| compound | case | theory | remark | result |
|---|---|---|---|---|
| amorphous gallium-zinc oxide (1:1 Ga:Zn) | Ga atom (neighbours O at 1.84, 1.86 and 1.91 Å; H at 1.61 Å; nearest metal Ga at 2.86 Å; 1.55 Å from the defect) at an O vacancy holding one H (charge 0; as H on metal; the missing O was bonded to 2 Ga and 1 Zn; nearest metals Ga at 1.6 Å, Ga at 2.0 Å, Zn at 2.2 Å, Ga at 3.3 Å and Ga at 3.5 Å) | HSE06 on r2SCAN geometries | a learned potential made the glass; it may ionize in a larger cell; this form is never the stable one in HSE06 | net s spin on the atom (in its PAW sphere) -0.005 electrons; net p spin on the atom (in its PAW sphere) 0.001 electrons; net d spin on the atom (in its PAW sphere) 0.014 electrons |
| amorphous In-Ga-Zn oxide (In:Ga:Zn = 5:1:6) | In atom (neighbours O at 2.08, 2.10, 2.18 and 2.35 Å; H at 1.78 Å; nearest metal Zn at 3.07 Å; 1.78 Å from the defect) at an O vacancy holding one H (charge 0; as H on metal; the missing O was bonded to 2 In and 2 Zn; nearest metals In at 2.0 Å, Zn at 2.0 Å, In at 2.2 Å, Zn at 2.7 Å and Ga at 3.6 Å) | r2SCAN | a learned potential made the glass; this form is never the stable one in HSE06 | net s spin on the atom (in its PAW sphere) -0.004 electrons; net p spin on the atom (in its PAW sphere) 0.005 electrons; net d spin on the atom (in its PAW sphere) 0.008 electrons |
| amorphous In-Ga-Zn oxide (In:Ga:Zn = 2:1:1) | In atom (neighbours O at 2.06, 2.12, 2.16, 2.18 and 2.29 Å; nearest metal In at 3.07 Å; 2.04 Å from the defect) with the most spin in its sphere at an O vacancy (charge +1; the missing O was bonded to 3 In and 1 Zn; nearest metals In at 2.0 Å, Zn at 2.1 Å, In at 2.3 Å, In at 2.3 Å and In at 3.7 Å) | LAK on r2SCAN geometries | a learned potential made the glass; it may ionize in a larger cell; this form is never the stable one in HSE06 | net s spin on the atom (in its PAW sphere) 0.043 electrons; net p spin on the atom (in its PAW sphere) 0.035 electrons; net d spin on the atom (in its PAW sphere) 0.007 electrons |
| amorphous indium-gallium oxide (1:5 In:Ga) | O atom (neighbours Ga at 1.88 Å (which has 4 O), Ga at 2.00 Å (4 O), Ga at 2.01 Å (4 O); 1.76 Å from the defect) at an O vacancy holding one H (charge 0; as H on metal; the missing O was bonded to 3 Ga; nearest metals Ga at 1.7 Å, Ga at 1.9 Å, Ga at 2.2 Å, In at 3.1 Å and Ga at 3.4 Å) | r2SCAN | a learned potential made the glass; this form is never the stable one in HSE06 | net s spin on the atom (in its PAW sphere) 0.011 electrons; net p spin on the atom (in its PAW sphere) 0.062 electrons |
| amorphous In-Ga-Zn oxide (In:Ga:Zn = 3:2:1) | O atom (neighbours Ga at 1.84 Å (which has 4 O), Ga at 1.88 Å (4 O), Zn at 2.02 Å (5 O); H at 2.22 Å; 2.22 Å from the defect) at interstitial H (charge 0; as H on metal; nearest metals Zn at 1.7 Å, Zn at 2.3 Å, Ga at 2.9 Å, Ga at 3.2 Å and Ga at 3.3 Å) | HSE06 on r2SCAN geometries | a learned potential made the glass; the structure isn't a minimum in HSE06; this form is never the stable one in HSE06 | net s spin on the atom (in its PAW sphere) 0.006 electrons; net p spin on the atom (in its PAW sphere) 0.088 electrons |
| amorphous oxide with a metal composition of In:Ga:Zn = 1:3:6 | O atom (neighbours Zn at 1.87 Å (which has 4 O), Zn at 1.90 Å (3 O), Zn at 1.91 Å (4 O); 2.73 Å from the defect) at an O vacancy (charge +1; the missing O was bonded to 4 Zn; nearest metals Zn at 1.9 Å, Zn at 2.0 Å, Zn at 2.8 Å, Zn at 2.9 Å and Zn at 3.2 Å) | HSE06 on r2SCAN geometries | a learned potential made the glass; this form is never the stable one in HSE06 | net s spin on the atom (in its PAW sphere) 0.006 electrons; net p spin on the atom (in its PAW sphere) 0.066 electrons |
| amorphous InGaZnO<sub>4</sub> generated with a cooling rate of 3 K/ps | O atom (neighbours In at 2.29 Å (which has 6 O), Zn at 2.29 Å (4 O), In at 2.29 Å (5 O), In at 2.32 Å (5 O), In at 2.34 Å (6 O); 2.82 Å from the defect) at an O vacancy (charge +1; the missing O was bonded to 2 In and 1 Ga; nearest metals In at 2.0 Å, Ga at 2.0 Å, In at 2.1 Å, Ga at 3.3 Å and Zn at 3.5 Å) | r2SCAN | a learned potential made the glass; it may ionize in a larger cell; this form is never the stable one in HSE06 | net s spin on the atom (in its PAW sphere) 0.011 electrons; net p spin on the atom (in its PAW sphere) 0.079 electrons |
| amorphous In-Zn oxide (In:Zn = 1:2) | Zn atom (neighbours O at 1.96, 1.97, 2.10 and 2.11 Å; H at 1.74 Å; nearest metal Zn at 2.93 Å; 1.74 Å from the defect) at interstitial H (charge 0; as H on metal; nearest metals Zn at 1.7 Å, Zn at 1.8 Å, In at 2.3 Å, In at 2.7 Å and Zn at 3.5 Å) | LAK on r2SCAN geometries | a learned potential made the glass; this form is never the stable one in HSE06 | net s spin on the atom (in its PAW sphere) 0.001 electrons; net p spin on the atom (in its PAW sphere) 0.006 electrons; net d spin on the atom (in its PAW sphere) 0.056 electrons |
| amorphous oxide with a metal composition of In:Ga:Zn = 1:2:1 | Zn atom (neighbours O at 1.92, 1.93, 1.94 and 1.99 Å; nearest metal Ga at 3.01 Å; 4.82 Å from the defect) at an O vacancy (charge +1; the missing O was bonded to 2 Ga and 1 Zn; nearest metals Zn at 1.8 Å, Ga at 1.9 Å, Ga at 2.3 Å, Ga at 2.9 Å and Ga at 3.6 Å) | HSE06 on r2SCAN geometries | a learned potential made the glass; this form is never the stable one in HSE06 | net s spin on the atom (in its PAW sphere) 0.003 electrons; net p spin on the atom (in its PAW sphere) 0.003 electrons; net d spin on the atom (in its PAW sphere) 0.002 electrons |
| amorphous In-Ga-Zn oxide (In:Ga:Zn = 2:3:1) | Ga atom (neighbours O at 1.89, 1.89, 1.93, 2.00 and 2.11 Å; nearest metal Ga at 2.99 Å; 2.66 Å from the defect) at interstitial H (charge 0; as H on metal; nearest metals Zn at 1.8 Å, Ga at 2.6 Å, Ga at 2.7 Å, Ga at 2.9 Å and Zn at 3.1 Å) | HSE06 on r2SCAN geometries | a learned potential made the glass; this form is never the stable one in HSE06 | net s spin on the atom (in its PAW sphere) -0.002 electrons; net p spin on the atom (in its PAW sphere) -0.002 electrons; net d spin on the atom (in its PAW sphere) 0.000 electrons |
| amorphous Ga-Zn oxide (Ga:Zn = 2:1) | Ga atom (neighbours O at 1.84, 1.89 and 1.89 Å; nearest metal Ga at 3.03 Å; 1.77 Å from the defect) with the most spin in its sphere at an O vacancy (charge +1; the missing O was bonded to 3 Ga; nearest metals Ga at 1.8 Å, Ga at 1.8 Å, Ga at 2.6 Å, Ga at 3.5 Å and Ga at 3.5 Å) | HSE06 on r2SCAN geometries | a learned potential made the glass; this form is never the stable one in HSE06 | net s spin on the atom (in its PAW sphere) 0.127 electrons; net p spin on the atom (in its PAW sphere) 0.110 electrons; net d spin on the atom (in its PAW sphere) 0.009 electrons |
| amorphous indium-gallium oxide (1:2 In:Ga) | O atom (neighbours Ga at 1.98 Å (which has 5 O), In at 2.19 Å (5 O), Ga at 2.20 Å (6 O), In at 2.32 Å (4 O); 2.22 Å from the defect) at an O vacancy (charge +1; the missing O was bonded to 2 In and 1 Ga; nearest metals Ga at 1.9 Å, In at 2.1 Å, In at 2.4 Å, Ga at 3.0 Å and Ga at 3.4 Å) | HSE06 on r2SCAN geometries | a learned potential made the glass; this form is never the stable one in HSE06 | net s spin on the atom (in its PAW sphere) 0.006 electrons; net p spin on the atom (in its PAW sphere) 0.054 electrons |